A surface Hf atom (bonded to 4 O, 2 F and H; 1.1 Å below the adsorbate-free surface's top heavy atom) beside intact adsorbed SiH4 on fluorinated (001)-oriented m-HfO2 slab with 7.6 bridge-bonded F atoms per nm² (adsorption density 0.95 nm⁻²) was studied in r2SCAN ΔSCF on r2SCAN+rVV10 geometries (remark: its lab check passed, but had no case like this; one of several forms of this termination; the surface is metastable, as it has a lower form; its calibration, in a metal, may not carry over; less sure for a transition metal in a compound), where its BE(Hf 4f7/2) relative to E_vac of the surface prior to adsorption (single-line experimental calibration) equals 22.70 eV.